Compound; Case; Functional; Remark; E_CBM − ε(+2/0), each charge state in its own ground-state site [eV]
O-vacancy defect in low-density a-InGaZnO4 (5.53 g cm⁻³); 168-atom sample no. 5; DD-PBE0; "a learned potential made the glass; not checked against measurements; corrected for the glass's own relaxation"; 0.35